Calculated properties

| compound | symmetry | system | measured | functional | remark | result |
|---|---|---|---|---|---|---|
| stannite Cu2MgSnS4 | - | - | - | DFT (r2SCAN) | - | maximum directional lattice thermal conductivity at 300 K from the Boltzmann transport equation with r2SCAN 6.01 W/mK |
| Be2Sn2As3P | C2 | - | - | AMSET without the carriers' screening of phonons (r²SCAN's bands fitted to HSE06's, with spin-orbit coupling) | - | AMSET thermopower at n = 10¹⁹ cm⁻³ and T = 900 K -425 uV/K; intrinsic electron–polar-phonon scattering rate at 900 K 49.4 per ps; POP share of the total electron scattering rate at 900 K (pure crystal) 88 % |
| ScSnSe3 | #162 | - | - | r²SCAN+rVV10 | - | net spin moment 0.0 μB/atom |
| Sc5Pt2Au3PbSn2Bi2 | #44 | - | - | hybrid DFT (HSE06) | - | heat of formation -0.9 eV atom⁻¹ |
| Mo2N | #194 | - | Mo2N (phase not stated): band gap = 0 eV (a metal, no gap) | DFT (r2SCAN) | - | computed band gap Eg 0.0 eV |
| KZr2Ni2BiSb2 | P3m1 | - | - | DFT (r2SCAN) | - | heat of formation -0.7 eV atom⁻¹ |
| Mg4HgS5 | #160 | - | - | DFT (r2SCAN) | - | net spin moment 0.0 μB/atom |
| HgCd3Se8 | #148 | - | - | r²SCAN+rVV10 | - | net spin moment 0.0 μB/atom |
| Na4SrBi2 | #141 | - | - | HSE06+D3 | - | net spin moment 0.0 μB/atom |
| PbHf3O8 | P-4m2 | - | - | G0W0 with spin-orbit coupling | - | computed band gap Eg 3.5 eV |
| Sr2MgAs2 | #36 | - | - | HSEsol | - | high-frequency dielectric constant ε∞ 7.39; minimum optical phonon frequency at q = 0 79 cm-1; top of the phonon spectrum at Γ with the LO–TO correction applied 311 cm-1 |
| BeSiS3 | #136 | - | - | r²SCAN+rVV10 | - | heat of formation -0.9 eV atom⁻¹ |
| Pt2Ga3 | #164 | (11-20) surface plane | - | DFT (r2SCAN) | - | workfunction 4.9 eV |
| Mg3As2I12 | #10 | (011) surface plane | - | DFT (r2SCAN) | - | E_surf 0.1 J m⁻² |
| Ti6Sn2C | #164 | - | - | DFT (r2SCAN) | the magnetic order is undecided | net spin moment 0.0 μB/atom |
| NbGaSn2 | #122 | - | - | r²SCAN+rVV10 | - | net spin moment 0.0 μB/atom |
| Sc4Co2Cd2In3 | #10 | - | - | DFT (r2SCAN) | - | elastic shear modulus 37 GPa; E-modulus 94 GPa |
| KCaVO4 | #14 | - | - | hybrid DFT (HSE06) | - | computed minimum direct band gap 5.72 eV; density 2.52 g/cm^3; decomposition energy (negative if stable) 47 meV/atom |
| HgP2 | #33 | (100) surface plane | - | DFT (r2SCAN) | - | E_surf 0.4 J m⁻² |
| LiLa3Y3Al3Se14 | #143 | (0001) surface plane | - | r²SCAN+rVV10 | - | E_surf 0.8 J m⁻² |
| LiBe2AlGe4S8Cl8 | #9 | - | - | DFT (r2SCAN) | - | bulk modulus 10 GPa |
| orthorhombic InS | #58 | - | band gap = 1.9 eV (orthorhombic) | HSEsol | - | computed band gap Eg 2.0 eV |
| HfTi5O6 | #189 | - | - | DFT (r2SCAN) | - | V/N 11 Å^3/atom |
| Yb2HfO4 | #55 | - | - | hybrid DFT (HSE06) | - | computed minimum direct band gap 1.34 eV |